DFT results

GaAlNP (R3m)
functional: DFT-r2SCAN
a: 3.467 angstrom
unit cell dimension c: 17.45 angstrom
crystallographic density D$_{x}$: 3.886 g/cm^3
mean nearest-neighbor separation: 2.063 angstrom
minimum first-shell coordination distance d$_{min}$ of N: 1.980 angstrom
distance from nitrogen to the furthest atom in its first coordination sphere: 2.059 angstrom

Br2 Ge1 I1 Rb1 (P4/mmm)
functional: PET-OMAD-S (machine-learned potential)
heat of formation: -1.09 eV atom⁻¹

Te (Pm-3m), -1% biaxial strain in the (001) plane
functional: DFT (LDA)
crystallographic density D$_{x}$: 6.943 g/cm^3
mean nearest-neighbor separation: 3.108 angstrom
minimum first-shell coordination distance d$_{min}$ of Te: 3.108 angstrom
distance from tellurium to the furthest atom in its first coordination sphere: 3.158 angstrom
ε$_{zz}$ (z normal to the (001) plane): 0.582 %
lab value: unstrained Te (hexagonal, P3121): density = 6237 kg/m³ (298 K)

Cu1 Pd1 Sn8 (C222), ε_[100] = -1.2%, uniaxial
functional: PBE+SOC
density of states N(E) averaged over approximately E$_{F}$ ± 0.2 eV: 0.400 states/eV per atom

Ge1 Ir1 Ru1 Si1 (P2$_{1}$)
functional: DFT-r2SCAN
heat of formation: -0.38 eV atom⁻¹

Cr1 P2 V1 (Imm2)
functional: DFT-PBE
crystallographic density D$_{x}$: 5.321 g/cm^3
mean nearest-neighbor separation: 2.356 angstrom
a: 3.081 angstrom
unit-cell edge length b: 3.148 angstrom
unit cell dimension c: 10.61 angstrom
mean bond length between the Cr site and its 6 nearest neighbours: 2.353 angstrom

Hf1 S3 Se1 W1 (P3m1)
functional: DFT-PBE
density of states N(E) averaged over approximately E$_{F}$ ± 0.2 eV: 0.257 states/eV per atom

ordered Cd$_{0.25}$Hg$_{0.25}$Zn$_{0.5}$S (Cm), -2% (100) biaxial strain
functional: DFT-PBEsol
cell volume per atom: 21.5 Å³/atom

ordered TiSi$_{0.5}$Ge$_{0.5}$ (Pmmm), +1% biaxial (001) strain at constant perpendicular cell length
functional: DFT-PBEsol
density of states N(E) averaged over approximately E$_{F}$ ± 0.2 eV: 0.628 states/eV per atom

pyrochlore Y$_{2}$Hf$_{2}$O$_{7}$, under an applied pressure of 4 GPa
functional: DFT-PBEsol
a: 10.31 angstrom
crystallographic density D$_{x}$: 7.831 g/cm^3
mean nearest-neighbor separation: 2.096 angstrom
minimum first-shell coordination distance d$_{min}$ of O: 2.045 angstrom
distance from oxygen to the furthest atom in its first coordination sphere: 2.233 angstrom
relative volume variation: -2.082 %

Ag1 Al1 Ge1 (F$\bar{4}$3m)
functional: DFT (LDA)
min. optical phonon freq. at Γ (imag. as negative): 118.0 1/cm

Au2PbP2 (Cmcm), +1.5% biaxial strain in the (001) plane
functional: vdW-DF-cx
density of states N(E) averaged over approximately E$_{F}$ ± 0.2 eV: 0.340 states/eV per atom
strain energy per atom: 5.004 meV per atom
avg. in-plane stress (+ = tension): 2.492 GPa